Formula; Symmetry; System; Functional; Result
TiZrHfGeO8; Pmmm; -; GGA-PBEsol; computed band gap 1.40 eV
ZnCaF4 (010); Cmmm; 3.5 Å film; GGA-PBEsol; computed smallest direct gap 3.649 eV